First-principles data

| Crystal | Symmetry | System | Theory | Remark | Result |
|---|---|---|---|---|---|
| aqueous-phase scission of the germanium–silicon bond in GeH2F-SiH3 (a molecular model for SiGe) by the OH⁻ ion | - | 3 further explicit waters, etchant at 1 mol/L, associative path | r²SCAN-D4/SMD//B3LYP-D4 | this method missed its lab check; ωB97M-V's barriers for Ge and SiGe are far above those from measured etch rates | activation free energy at 25 °C (largest rise from the reactants or any earlier minimum) 93.7 kJ/mol; decadic logarithm of the Eyring–Polanyi rate per bond in s⁻¹ at 25 °C with etchant at 1 mol dm⁻³ -3.6 |
| 4H-silicon carbide | P63mc, #186 | Pt_Si, 4H polytype, charge -1, spin 3/2, on the hexagonal site of Si, about C3v symmetry, nucleus: Si with 4 C at 1.87 to 1.89 Å, 6.19 Å from the atom with the most spin, mean of 3 alike | PBEsol on HSE06 geometries | - | atomic spin population (Voronoi partitioning) 0.005 electrons |